{"compound": "interstitial nitrogen impurity in an asymmetric Σ75 coincidence boundary of fcc copper, (3 4̄ 0)/(2 1̄1 10), 52.2°", "system": "site ranked 2 of 90 from the most stable by a learned potential, 1.04 solute atoms per nm²", "method": "RPBE", "remark": "not checked against measurements; may depend on the cell's size", "segregation energy vs. lowest-energy bulk site in Cu (E_seg < 0: bound) [eV]": -0.53}
{"compound": "amorphous HfF₄ model", "system": "reaction HfH* + F* + H2(g) → HfH2* + HF(g) at a top Hf atom (originally bonded to 6 F), 1.39 nm² cell", "method": "RPBE//r2SCAN+rVV10", "remark": "not checked against measurements; one site of one small amorphous model", "ΔE_rxn for the ligand-uptake step [eV]": 1.26}
{"compound": "O-site N dopant in low-density a-InGaZnO₄ (4.75 g/cc)", "system": "at an O site originally bonded to Ga at 1.83 Å, In at 2.10 Å, In at 2.21 Å, Fermi level at the conduction band minimum, against ½N2 and ½O2", "method": "r²SCAN", "remark": "a learned potential made the glass; not checked against measurements, and a related check on crystals missed; a single hole may be bound too weakly; one site in one model", "formation energy of the defect in the 0 charge state [eV]": 4.55}
{"compound": "gaseous IrOCl", "system": "name: chlorooxoiridium", "method": "r2SCAN-D4//ωB97X-D3(BJ)", "remark": "not checked against measurements; a ground state's spin is unsure", "adiabatic electron affinity [eV]": 2.60, "anion vertical detachment energy [eV]": 2.64}